[r2SCAN] strontium copper fluoride (SrCu4F12) (space group Im-3): mean interband ε2 from 800 to 2500 nm = 0.84
[r2SCAN] intermetallic Ta4Nb4Tc (space group I4/mmm): mean interband ε2 from 800 to 2500 nm = 38
[r2SCAN] intermetallic MgZr2Sn (space group P4/mmm): mean interband ε2 from 800 to 2500 nm = 22
[r2SCAN] Sc2Ni2Ga3 (space group C2/m): mean interband ε2 from 800 to 2500 nm = 36
[r2SCAN] zirconium bismuth telluride (Zr3Bi2Te) (space group Cmcm): mean interband ε2 from 800 to 2500 nm = 29
[r2SCAN] sodium tantalum nitride (NaTa3N5) (space group Cmcm): mean interband ε2 from 800 to 2500 nm = 8.5
[r2SCAN+U] barium tantalum vanadium oxide (Ba4Ta3VO12) (space group Im-3m): mean interband ε2 from 800 to 2500 nm = 0.61
[r2SCAN] calcium palladium arsenide (Ca2Pd6As3) (space group P-62m): mean interband ε2 from 800 to 2500 nm = 31
[r2SCAN] intermetallic Zr3Ti2Zn3 (space group Immm): mean interband ε2 from 800 to 2500 nm = 37
[r2SCAN] intermetallic Cr2NiIr2 (space group C2/m): mean interband ε2 from 800 to 2500 nm = 75
[r2SCAN] intermetallic La4Rh3Zn (space group Pmm2): mean interband ε2 from 800 to 2500 nm = 34
[r2SCAN] intermetallic LaPdCd2 (space group Cmcm): mean interband ε2 from 800 to 2500 nm = 28